Calculated properties

Formula; Symmetry; Case; Method; Remark; Result
Sn₂PtS₆; No. 12; -; rev-vdW-DF2; -; theoretical min. direct gap 1.600 eV
Mg₂Pd₅Al (100) surface; No. 55; film thickness 10.8 Å; r²SCAN+SOC; -; vacuum work function 4.1 eV
Nb₂W₅C₇; No. 187; B atom occupying a C lattice site (B_C) (site 2 of 4), doped with 14.3% boron; r²SCAN; -; "unit-cell parameter a 2.949 Å; unit-cell edge length c 20.20 Å; avg. dopant–NN distance (6 neighbors) 2.289 Å; volumetric strain based on volume per atom 1.400 %"
Ti3Sn; Pm-3m; -; PBEsol+DMFT; -; "maximum long-time d-shell magnetic moment in the paramagnetic phase 0.370 Bohr magnetons; maximum equal-time d-shell moment 1.699 Bohr magnetons; mass enhancement m*/m 1.350"
chalcopyrite CuGaSe₂ (110) surface; -; film thickness 5.9 Å; GGA-PBEsol; -; VBM depth below vacuum 5.3 eV
Hf4S; P2/c; -; GGA-PBEsol; -; density of states N(E) averaged over approximately EF ± 0.2 eV 0.554 states/eV per atom
Gd₂BiO₂; No. 139; Ce atom occupying a Gd lattice site (Ce_Gd), doped with 25% cerium; HSE; -; "density of states N(E) averaged over approximately EF ± 0.4 eV 0.117 states/eV per atom; net magnetic moment of the simulation cell (spin only) 22.06 Bohr magnetons; largest single-site spin moment (m_max) 6.869 Bohr magnetons"
HfTa₂NbC₄; No. 25; Sn atom occupying a Ta lattice site (Sn_Ta) (site 2 of 2), 1 of 8 replaced; WC; doubtful: it includes the strain energy of another functional's geometry; substitutional energy 5.6 eV
InGa4P4Sb; Imm2; -; r²SCAN+SOC; doubtful: it includes the strain energy of another functional's geometry; formation energy per atom -0.4 eV/atom
Y₄Pd₃Cu; No. 25; neutral vacancy on the Y sublattice (V_Y) (next to 1 Cu and 6 Pd), 32-atom simulation cell, with respect to the elemental phases; r²SCAN; -; energy of formation 3.2 eV
In₅NP₄; No. 82; neutral In on the P site (In_P), 30-atom simulation cell, with respect to the elemental phases; PET-OMat-S (machine-learned potential); -; energy of formation 2.4 eV
SrPt₂GaGe; No. 129; neutral vacancy on the Pt sublattice (V_Pt) (4-fold site), 30-atom host supercell; r²SCAN; -; density of states N(E) averaged over approximately EF ± 0.4 eV 0.500 states/eV per atom
Ti₅Ru₄Ga; No. 123; Sn atom occupying a Ga lattice site (Sn_Ga), 1 of 4 replaced; r²SCAN; -; density of states N(E) averaged over approximately EF ± 0.4 eV 0.606 states/eV per atom
CsHIF₇ (100) surface; No. 2; film thickness 10.2 Å; GAM; doubtful: it includes the strain energy of another functional's geometry; surface formation energy 0.1 J m⁻²
NaAlPb₂O₆; No. 146; Li atom occupying a Na lattice site (Li_Na), 1 of 4 replaced; SCAN; doubtful: it includes the strain energy of another functional's geometry; substitutional energy -0.5 eV
Nb3As2P; Imm2; neutral As-on-P antisite, 36-atom cell; r²SCAN; -; density of states N(E) averaged over approximately EF ± 0.4 eV 0.241 states/eV per atom